Relaxed structures from a DFT study of an O vacancy near the interface of amorphous SiO2 on β-Ga2O3(-201)

They can include metastable forms and reference structures, such as a clean host or a free molecule. Learned potentials proposed many of the starting structures, and made any amorphous part.

A reaction's end (Ga60HO155Si33, charge +1), relaxed in r2SCAN:
249
Lattice="10.5862 0 0 0.3246 10.5813 0 0 0 27.0751" pbc="T T T"
Ga 4.259 6.602 0.187
Ga 7.954 0.585 0.354
H 2.634 8.44 0.494
Ga 10.239 2.889 0.621
Ga 1.733 4.768 0.704
O 9.736 1.111 0.864
O 3.505 5.094 0.86
O 5.849 7.136 0.898
O 8.016 9.382 0.877
O 1.395 3.027 1.134
O 8.962 6.56 1.078
O 3.037 7.925 1.248
Ga 6.341 8.825 1.312
O 10.718 8.915 1.298
O 6.911 1.633 1.401
O 4.086 2.356 1.498
O 6.276 4.466 1.476
O 5.102 10.097 1.541
O 9.044 3.858 1.561
O 0.815 5.989 1.697
Ga 0.007 0.092 2.324
Ga 5.308 1.205 2.348
Ga 7.431 3.216 2.306
Ga 4.556 4.059 2.269
Ga 8.983 8.423 2.261
Ga 2.446 2.117 2.434
Ga 6.585 6.086 2.365
Ga 9.676 5.429 2.542
Ga 3.514 9.67 2.499
Ga 1.338 7.53 2.564
O 7.172 7.982 2.973
O 0.768 1.495 3.303
O 1.713 9.302 3.311
O 9.452 10.016 3.297
O 2.966 3.666 3.425
O 5.07 5.664 3.401
O 10.053 7.293 3.432
O 3.442 0.757 3.48
O 5.769 2.861 3.47
O 7.958 5.309 3.466
O 6.328 0.083 3.637
O 8.529 2.241 3.637
O 4.516 8.502 3.634
O 0.134 4.35 3.72
O 2.336 6.504 3.763
Ga 7.984 0.596 4.21
Ga 10.208 2.668 4.229
Ga 1.832 4.802 4.272
Ga 4.045 6.848 4.302
Ga 6.168 9.024 4.271
Ga 5.579 3.082 5.291
Ga 7.761 5.223 5.322
Ga 9.916 7.325 5.324
Ga 1.528 9.43 5.264
Ga 3.393 0.946 5.351
O 1.033 7.756 5.826
O 3.221 9.824 5.826
O 5.088 1.399 5.874
O 7.279 3.538 5.857
O 9.461 5.638 5.883
O 0.028 0.049 6.003
O 6.558 6.419 6.015
O 8.699 8.519 5.989
O 7.865 0.716 6.069
O 2.228 2.154 6.083
O 10.075 2.809 6.085
O 4.415 4.261 6.081
O 1.663 4.917 6.116
O 3.833 7.026 6.121
O 5.991 9.154 6.084
Ga 0.676 1.567 7.114
Ga 8.28 2.462 7.103
Ga 2.878 3.671 7.148
Ga 10.49 4.546 7.134
Ga 5.037 5.787 7.128
Ga 2.068 6.665 7.111
Ga 7.178 7.922 7.12
Ga 4.22 8.797 7.141
Ga 9.366 10.043 7.061
Ga 6.078 0.364 7.151
O 9.484 1.218 8.099
O 3.261 5.412 8.135
O 0.516 6.09 8.127
O 5.433 7.544 8.105
O 2.662 8.207 8.105
O 7.596 9.674 8.088
O 4.833 10.358 8.114
O 6.757 1.88 8.18
O 1.088 3.315 8.171
O 8.933 3.954 8.174
O 10.406 8.942 8.231
O 1.698 0.479 8.312
O 6.094 4.71 8.315
O 8.241 6.808 8.281
O 3.913 2.602 8.376
Ga 7.762 5.152 8.934
Ga 9.922 7.282 8.851
Ga 1.496 9.393 8.878
Ga 3.364 0.942 8.998
Ga 5.582 3.066 8.994
Ga 9.337 1.338 9.958
Ga 3.116 5.525 10.002
Ga 5.258 7.667 9.98
Ga 7.418 9.817 9.972
Ga 0.944 3.424 10.062
O 6.989 8.082 10.399
O 9.151 10.233 10.393
O 4.819 5.957 10.469
O 0.415 1.76 10.578
O 2.631 3.869 10.617
O 9.807 7.308 10.696
O 4.166 8.923 10.677
O 1.303 9.424 10.703
O 5.963 0.373 10.817
O 3.138 1.143 10.803
O 5.606 3.239 10.841
O 7.652 5.2 10.797
O 2.006 6.774 10.757
O 10.343 4.576 10.936
O 8.308 2.284 11.281
Ga 7.965 7.042 11.627
Ga 10.21 9.172 11.624
Ga 0.483 6.179 11.709
Ga 5.728 4.922 11.826
Ga 2.681 8.367 11.753
Ga 1.478 0.701 11.924
Ga 6.417 1.839 11.991
Ga 3.536 2.804 12.037
Ga 8.76 4.135 12.006
Ga 4.654 10.452 11.967
O 8.63 8.659 12.467
O 6.358 6.482 12.631
O 10.368 0.169 12.651
O 2.929 10 12.699
O 4.753 1.586 12.799
O 0.691 7.862 12.836
O 1.918 2.307 12.94
O 4.187 4.424 12.853
Ga 9.116 1.407 12.974
O 1.419 5.152 13.016
O 8.967 5.954 12.957
O 3.646 7.278 12.994
O 6.976 3.693 13.174
O 5.693 9.373 13.18
O 7.466 0.746 13.358
O 9.683 3.104 13.365
Ga 3.086 5.693 13.624
Ga 7.468 9.513 13.565
Ga 5.372 7.64 13.724
Ga 0.84 3.543 13.759
Si 8.41 6.578 14.439
O 7.375 7.848 14.538
Si 0.557 7.889 14.474
Si 6.984 3.868 14.837
O 0.872 9.388 14.948
O 1.663 6.858 15.062
O 9.774 7.234 15.056
O 7.791 5.255 15.174
O 4.809 7.243 15.402
O 7.66 2.553 15.523
O 5.49 3.966 15.491
O 0.732 4.197 15.466
O 9.254 0.395 15.614
O 3.14 5.155 15.653
Si 1.503 5.5 15.97
Si 0.484 10.443 16.105
O 1.135 1.151 16.307
Si 8.101 1.269 16.398
O 3.219 2.789 16.418
Si 4.175 4.084 16.404
Si 4.842 8.038 16.766
O 3.895 9.379 16.848
O 6.849 0.357 16.887
O 6.37 8.487 17.145
Si 2.109 2.011 17.307
O 0.96 5.949 17.395
O 0.511 9.548 17.441
O 8.906 1.717 17.718
O 4.487 4.563 17.924
O 4.24 7.136 17.992
Si 6.744 9.8 18.001
O 3.018 1.066 18.224
O 8.11 4.146 18.189
O 1.295 2.962 18.345
Si 3.807 10.121 18.3
O 9.144 6.437 18.711
Si 4.871 5.898 18.799
O 6.472 6.123 18.802
Si 10.765 6.279 18.779
O 5.362 10.141 18.834
Si 8.453 2.728 18.875
Si 0.998 9.214 18.95
O 7.994 9.54 19.012
Si 7.903 5.471 19.102
O 2.586 9.453 19.16
O 0.753 7.668 19.321
O 7.073 2.208 19.564
Si 0.623 3.45 19.75
O 0.536 5.064 19.766
O 10.553 10.112 19.839
O 9.716 2.829 19.876
O 4.302 5.87 20.315
Si 9.003 9.809 20.259
O 7.899 4.989 20.65
O 8.107 0.461 21.115
Si 6.945 1.565 21.057
O 1.419 3.059 21.084
O 5.494 0.893 21.295
O 9.098 8.565 21.301
O 3.32 10.29 21.761
Si 4.395 5.597 21.922
Si 7.307 4.363 22.026
O 7.327 2.745 22.092
Si 4.155 0.813 22.197
O 3.555 2.293 22.245
O 5.746 4.75 22.19
Si 2.351 3.343 22.37
O 3.045 4.804 22.359
O 0.895 8.817 22.521
Si 9.841 8.675 22.742
Si 2.156 9.809 22.839
O 4.517 6.919 22.871
O 8.281 4.924 23.185
O 1.169 0.614 23.315
O 9.288 10.016 23.494
O 9.385 7.352 23.564
O 4.592 0.453 23.712
O 1.492 3.116 23.759
Si 8.301 6.255 24.098
O 3.002 9.225 24.089
O 6.783 6.751 24.151
Si 5.24 7.167 24.326
Si 0.927 1.743 24.423
O 9.916 1.664 24.739
Si 4.358 9.905 24.706
O 5.423 8.715 24.799
Si 9.02 0.285 24.861
O 4.363 6.454 25.484
O 7.683 0.702 25.64
O 8.695 5.869 25.611
O 1.619 1.409 25.868
O 10.042 9.788 25.884
O 4.079 10.544 26.162
O 0.23 7.275 26.339
O 1.888 9.367 26.555
O 10.691 4.661 26.717
Si 0.378 8.826 26.722
Si 9.773 6.077 26.768
Si 2.313 0.284 26.873

A reaction's end (Ga60HO155Si33, charge +1), relaxed in r2SCAN:
249
Lattice="10.5862 0 0 0.3246 10.5813 0 0 0 27.0751" pbc="T T T"
Ga 4.142 6.705 0.197
Ga 8.031 0.592 0.363
Ga 10.274 2.86 0.667
Ga 1.76 4.739 0.704
O 3.533 5.071 0.804
O 9.821 1.063 0.903
O 5.818 7.156 0.86
O 8.09 9.395 0.897
O 1.447 2.978 1.137
O 8.982 6.529 1.051
O 2.995 7.842 1.251
Ga 6.423 8.801 1.255
O 10.778 8.869 1.303
O 6.995 1.695 1.379
O 6.274 4.488 1.475
O 5.263 10.15 1.471
O 4.061 2.318 1.617
O 9.088 3.849 1.59
O 0.844 5.943 1.728
Ga 3.526 9.543 1.834
Ga 5.421 1.244 2.28
Ga 7.458 3.287 2.34
Ga 4.559 4.11 2.263
Ga 6.555 6.124 2.347
Ga 9 8.42 2.288
Ga 10.585 0.064 2.427
Ga 1.434 7.571 2.415
Ga 9.693 5.454 2.546
Ga 2.419 2.24 2.57
O 7.146 8.012 2.96
O 0.735 1.555 3.316
O 1.646 9.417 3.323
O 9.411 10.017 3.334
O 2.964 3.792 3.449
O 7.933 5.296 3.447
O 5.031 5.747 3.378
O 10.015 7.28 3.429
O 5.777 2.915 3.47
O 4.424 8.639 3.498
O 6.295 0.169 3.645
H 2.604 0.093 3.671
O 3.258 0.822 3.671
O 8.518 2.261 3.669
O 10.711 4.38 3.756
O 2.271 6.623 3.801
Ga 7.963 0.62 4.239
Ga 4.003 6.987 4.224
Ga 6.056 9.106 4.197
Ga 10.184 2.71 4.269
Ga 1.801 4.916 4.288
Ga 5.572 3.127 5.287
Ga 7.755 5.243 5.309
Ga 9.898 7.347 5.309
Ga 1.485 9.446 5.261
Ga 3.394 0.981 5.591
O 5.112 1.44 5.891
O 7.27 3.566 5.868
O 9.445 5.666 5.89
O 0.993 7.794 5.865
O 3.182 9.84 5.852
O 0.015 0.091 6.021
O 6.557 6.435 6.009
O 8.701 8.548 6
O 5.968 9.178 6.033
O 7.853 0.741 6.092
O 2.194 2.213 6.144
O 10.054 2.846 6.119
O 4.397 4.28 6.09
O 1.645 4.967 6.134
O 3.83 7.07 6.08
Ga 8.265 2.501 7.127
Ga 5.028 5.82 7.092
Ga 2.048 6.703 7.113
Ga 7.168 7.949 7.083
Ga 4.213 8.803 7.126
Ga 9.363 10.064 7.069
Ga 6.091 0.389 7.163
Ga 0.642 1.607 7.16
Ga 2.855 3.73 7.179
Ga 10.467 4.589 7.158
O 9.467 1.249 8.121
O 3.252 5.455 8.133
O 0.501 6.125 8.146
O 5.425 7.576 8.088
O 2.659 8.226 8.116
O 7.573 9.692 8.089
O 4.802 10.405 8.068
O 6.749 1.909 8.2
O 1.063 3.36 8.2
O 8.912 3.992 8.192
O 1.689 0.506 8.326
O 6.071 4.747 8.311
O 8.221 6.846 8.28
O 10.395 8.979 8.252
O 3.899 2.63 8.381
Ga 7.735 5.194 8.935
Ga 9.9 7.316 8.855
Ga 1.493 9.414 8.885
Ga 3.356 0.969 9.016
Ga 5.568 3.102 8.994
Ga 9.325 1.357 9.979
Ga 3.104 5.552 10.003
Ga 5.247 7.691 9.967
Ga 7.408 9.831 9.978
Ga 0.929 3.45 10.086
O 6.974 8.099 10.405
O 9.138 10.249 10.402
O 4.807 5.985 10.467
O 0.407 1.779 10.591
O 2.624 3.894 10.62
O 9.792 7.329 10.701
O 4.158 8.948 10.67
O 1.294 9.444 10.711
O 5.949 0.391 10.816
O 3.132 1.166 10.815
O 5.592 3.261 10.842
O 7.635 5.221 10.8
O 1.993 6.796 10.761
O 10.326 4.596 10.953
O 8.295 2.301 11.291
Ga 7.954 7.059 11.634
Ga 10.199 9.187 11.63
Ga 0.47 6.199 11.715
Ga 5.718 4.946 11.819
Ga 2.675 8.387 11.751
Ga 1.469 0.718 11.933
Ga 6.41 1.858 11.991
Ga 3.533 2.825 12.04
Ga 8.741 4.152 12.018
Ga 4.649 10.471 11.976
O 8.619 8.675 12.473
O 6.349 6.497 12.635
O 10.359 0.184 12.657
O 2.924 10.017 12.702
O 4.749 1.606 12.804
O 0.677 7.871 12.84
O 1.914 2.325 12.943
O 4.183 4.445 12.851
Ga 9.106 1.419 12.993
O 1.413 5.167 13.016
O 8.955 5.967 12.964
O 3.635 7.298 12.993
O 6.975 3.702 13.174
O 5.685 9.387 13.187
O 7.454 0.756 13.362
O 9.675 3.116 13.371
Ga 3.079 5.71 13.623
Ga 7.46 9.524 13.576
Ga 5.362 7.652 13.722
Ga 0.832 3.558 13.758
Si 8.401 6.585 14.448
Si 0.55 7.891 14.478
O 7.37 7.859 14.545
Si 6.98 3.868 14.837
O 0.874 9.39 14.944
O 1.659 6.861 15.064
O 9.769 7.237 15.064
O 7.78 5.259 15.178
O 4.811 7.225 15.396
O 7.654 2.549 15.522
O 5.48 3.952 15.476
O 0.719 4.203 15.467
O 9.249 0.391 15.597
O 3.135 5.149 15.64
Si 1.502 5.499 15.967
Si 0.475 10.437 16.104
O 1.124 1.142 16.324
Si 8.095 1.258 16.388
O 3.199 2.783 16.408
Si 4.165 4.071 16.387
Si 4.848 8.019 16.761
O 3.907 9.365 16.832
O 6.851 0.336 16.879
O 6.377 8.465 17.143
Si 2.108 2 17.315
O 0.979 5.939 17.4
O 0.489 9.527 17.43
O 8.906 1.695 17.706
O 4.485 4.543 17.905
O 4.241 7.118 17.984
Si 6.751 9.779 17.998
O 3.036 1.055 18.213
O 8.1 4.121 18.158
Si 3.813 10.106 18.284
O 1.305 2.943 18.368
O 9.146 6.414 18.681
Si 4.874 5.874 18.78
O 6.474 6.104 18.776
Si 10.766 6.264 18.773
O 5.365 10.119 18.826
Si 8.445 2.709 18.858
Si 0.996 9.197 18.934
O 8 9.519 19.011
Si 7.903 5.448 19.07
O 2.584 9.436 19.128
O 0.745 7.655 19.319
O 7.072 2.181 19.552
Si 0.609 3.438 19.76
O 0.529 5.052 19.765
O 10.563 10.097 19.832
O 9.702 2.817 19.862
O 4.309 5.821 20.294
Si 9.016 9.788 20.256
O 7.907 4.96 20.613
Si 6.964 1.537 21.046
O 8.131 0.442 21.108
O 1.357 3.053 21.122
O 5.523 0.844 21.282
O 9.111 8.555 21.311
O 3.332 10.252 21.705
Si 4.42 5.532 21.896
Si 7.339 4.328 21.996
Si 4.153 0.789 22.136
O 3.56 2.269 22.111
O 7.366 2.711 22.077
O 5.769 4.679 22.15
O 3.061 4.761 22.348
Si 2.363 3.305 22.355
O 0.914 8.773 22.511
O 4.565 6.844 22.839
Si 9.857 8.662 22.751
Si 2.206 9.73 22.811
O 8.341 4.898 23.126
O 1.276 0.525 23.382
O 9.373 10.032 23.505
O 9.347 7.359 23.577
O 4.538 0.489 23.682
O 1.584 3.039 23.783
O 3.114 9.084 23.983
Si 8.325 6.191 24.094
O 6.773 6.547 24.224
Si 5.278 7.121 24.289
Si 1.083 1.663 24.487
O 5.618 8.7 24.515
Si 4.463 9.797 24.569
Si 9.09 0.234 24.914
O 10.097 1.549 24.901
O 4.326 6.619 25.488
O 8.773 5.781 25.582
O 7.763 0.761 25.65
O 1.9 1.379 25.886
O 9.904 9.635 25.943
O 4.207 10.265 26.097
O 1.802 9.397 26.339
O 0.29 7.199 26.351
Si 2.434 0.075 26.733
O 0.14 4.598 26.735
Si 0.393 8.76 26.714
Si 9.812 6.02 26.764

A reaction's end (Ga60HO155Si33, charge +1), relaxed in r2SCAN:
249
Lattice="10.5862 0 0 0.3246 10.5813 0 0 0 27.0751" pbc="T T T"
Ga 4.088 6.816 0.325
Ga 7.975 0.575 0.371
Ga 10.263 2.886 0.664
Ga 1.771 4.743 0.718
H 2.342 0.624 0.86
O 9.768 1.097 0.881
O 3.515 5.153 0.91
O 5.804 7.164 0.934
O 8.029 9.377 0.893
O 1.432 2.992 1.148
O 9.014 6.58 1.063
Ga 6.354 8.836 1.335
O 10.77 8.965 1.281
O 6.909 1.614 1.41
O 3.023 8.002 1.431
O 4.067 2.368 1.531
O 6.295 4.458 1.47
O 5.058 10.081 1.518
O 9.056 3.86 1.567
O 0.844 5.962 1.72
Ga 4.572 4.08 2.249
Ga 9.017 8.379 2.232
Ga 5.288 1.186 2.345
Ga 7.434 3.209 2.307
Ga 6.58 6.086 2.349
Ga 10.545 0.061 2.395
Ga 2.459 2.176 2.536
Ga 1.463 7.531 2.481
Ga 9.696 5.443 2.552
Ga 3.59 9.476 2.574
O 7.208 7.96 2.974
O 0.765 1.492 3.289
O 1.709 9.337 3.325
O 9.42 9.98 3.325
O 3.408 0.696 3.444
O 5.098 5.626 3.424
O 10.071 7.28 3.423
O 5.775 2.836 3.468
O 2.986 3.694 3.486
O 7.965 5.304 3.457
O 6.313 0.045 3.629
O 8.537 2.219 3.625
O 0.139 4.333 3.721
O 4.602 8.445 3.743
O 2.339 6.523 3.816
Ga 7.956 0.592 4.208
Ga 10.202 2.662 4.237
Ga 1.815 4.83 4.29
Ga 4.068 6.788 4.339
Ga 6.265 8.97 4.319
Ga 3.395 0.915 5.334
Ga 5.574 3.078 5.284
Ga 7.759 5.224 5.312
Ga 9.917 7.323 5.304
Ga 1.526 9.415 5.264
O 7.28 3.536 5.848
O 3.221 9.805 5.833
O 5.083 1.387 5.859
O 9.461 5.637 5.881
O 1.021 7.755 5.854
O 0.027 0.043 6
O 6.556 6.421 6.016
O 8.691 8.511 5.982
O 7.858 0.712 6.067
O 2.232 2.135 6.068
O 10.073 2.801 6.086
O 4.419 4.255 6.09
O 1.657 4.909 6.133
O 6.01 9.156 6.116
O 3.834 7.007 6.151
Ga 0.678 1.557 7.11
Ga 8.276 2.458 7.1
Ga 2.878 3.657 7.145
Ga 10.488 4.544 7.136
Ga 5.038 5.778 7.148
Ga 2.067 6.657 7.125
Ga 7.184 7.915 7.141
Ga 9.365 10.037 7.057
Ga 6.075 0.355 7.151
Ga 4.222 8.786 7.151
O 9.481 1.212 8.096
O 3.262 5.397 8.146
O 0.517 6.077 8.142
O 5.438 7.535 8.119
O 2.664 8.198 8.119
O 7.608 9.672 8.096
O 4.833 10.35 8.119
O 6.752 1.875 8.174
O 1.09 3.301 8.167
O 8.934 3.945 8.174
O 10.403 8.94 8.234
O 1.697 0.473 8.311
O 6.099 4.701 8.321
O 8.245 6.798 8.287
O 3.912 2.592 8.375
Ga 7.767 5.142 8.938
Ga 9.926 7.278 8.852
Ga 1.495 9.388 8.877
Ga 3.363 0.933 8.999
Ga 5.579 3.058 8.995
Ga 9.339 1.336 9.954
Ga 3.12 5.517 10.008
Ga 5.261 7.662 9.992
Ga 7.423 9.814 9.975
Ga 0.948 3.417 10.058
O 6.993 8.08 10.404
O 9.154 10.234 10.4
O 4.823 5.95 10.476
O 0.416 1.756 10.579
O 2.633 3.861 10.621
O 9.809 7.306 10.696
O 4.17 8.921 10.68
O 1.305 9.422 10.702
O 5.963 0.37 10.814
O 3.139 1.138 10.804
O 5.608 3.235 10.842
O 7.657 5.196 10.798
O 2.008 6.77 10.755
O 10.346 4.57 10.93
O 8.31 2.283 11.279
Ga 7.972 7.038 11.626
Ga 10.213 9.171 11.624
Ga 0.484 6.174 11.704
Ga 2.681 8.365 11.749
Ga 5.732 4.916 11.833
Ga 1.481 0.697 11.924
Ga 6.419 1.833 11.986
Ga 3.538 2.801 12.042
Ga 8.764 4.131 12.003
Ga 4.654 10.45 11.968
O 8.635 8.656 12.469
O 6.365 6.48 12.631
O 10.373 0.165 12.654
O 2.931 9.996 12.701
O 4.756 1.584 12.799
O 0.697 7.861 12.829
O 1.92 2.302 12.941
O 4.188 4.421 12.859
Ga 9.119 1.403 12.974
O 1.421 5.147 13.01
O 8.977 5.954 12.954
O 3.651 7.275 12.982
O 6.979 3.703 13.17
O 5.696 9.372 13.181
O 7.465 0.746 13.353
O 9.685 3.102 13.363
Ga 3.085 5.695 13.622
Ga 7.471 9.512 13.563
Ga 5.375 7.637 13.716
Ga 0.843 3.54 13.756
Si 8.421 6.582 14.434
O 7.38 7.848 14.537
Si 0.566 7.886 14.465
Si 6.994 3.881 14.832
O 0.887 9.379 14.945
O 1.673 6.851 15.043
O 9.783 7.238 15.053
O 7.811 5.259 15.172
O 4.8 7.232 15.388
O 7.66 2.559 15.511
O 5.509 3.999 15.496
O 0.74 4.197 15.463
O 9.256 0.399 15.571
O 3.142 5.158 15.666
Si 1.506 5.502 15.966
Si 0.485 10.454 16.075
O 1.146 1.16 16.244
Si 8.114 1.273 16.372
O 3.264 2.772 16.366
Si 4.187 4.091 16.401
Si 4.829 8.032 16.748
O 3.868 9.365 16.829
O 6.864 0.365 16.875
O 6.357 8.495 17.105
Si 2.126 2.019 17.238
O 0.951 5.978 17.377
O 0.49 9.595 17.434
O 8.954 1.725 17.669
O 4.474 4.557 17.933
O 4.249 7.133 17.986
Si 6.734 9.799 17.969
O 3.002 1.071 18.184
O 1.315 3.01 18.24
O 8.205 4.175 18.16
Si 3.788 10.125 18.273
O 9.152 6.475 18.719
Si 8.528 2.744 18.828
Si 4.88 5.898 18.796
O 6.486 6.096 18.767
Si 10.771 6.303 18.769
O 5.348 10.14 18.797
Si 0.971 9.245 18.941
O 7.979 9.513 18.976
Si 7.928 5.479 19.085
O 2.562 9.477 19.142
O 0.753 7.694 19.31
O 7.137 2.245 19.493
Si 0.684 3.463 19.672
O 0.559 5.074 19.74
O 9.789 2.817 19.838
O 10.509 10.127 19.836
Si 8.956 9.799 20.244
O 4.335 5.91 20.324
O 7.915 4.995 20.631
O 1.572 3.031 20.934
Si 6.91 1.613 20.972
O 7.974 0.418 21.089
O 5.373 1.116 21.086
O 9.074 8.559 21.285
O 3.26 10.38 21.659
Si 4.409 5.596 21.928
O 7.346 2.746 22.039
Si 7.319 4.365 22.004
Si 4.139 0.855 22.094
O 5.752 4.73 22.162
Si 2.327 3.361 22.322
O 3.044 4.805 22.317
O 3.494 2.273 22.473
O 0.867 8.825 22.509
Si 9.805 8.673 22.732
Si 2.12 9.859 22.753
O 4.522 6.861 22.949
O 1.084 0.644 23.215
O 8.274 4.929 23.174
O 4.808 0.297 23.454
O 9.251 10.016 23.478
O 1.292 3.198 23.592
O 9.303 7.37 23.559
O 3.046 9.303 23.963
Si 8.279 6.231 24.134
Si 0.818 1.808 24.278
O 6.731 6.604 24.321
Si 5.204 7.108 24.43
Si 4.467 9.892 24.523
O 9.849 1.654 24.708
O 5.461 8.68 24.776
Si 8.987 0.253 24.863
O 8.797 5.851 25.605
O 4.248 6.564 25.609
O 7.663 0.67 25.662
O 1.635 1.529 25.675
O 3.836 0.094 25.914
O 10.026 9.754 25.872
O 0.321 7.292 26.361
O 1.901 9.483 26.423
Si 2.353 0.322 26.482
O 0.161 4.654 26.732
Si 0.451 8.86 26.708
Si 9.858 6.09 26.769
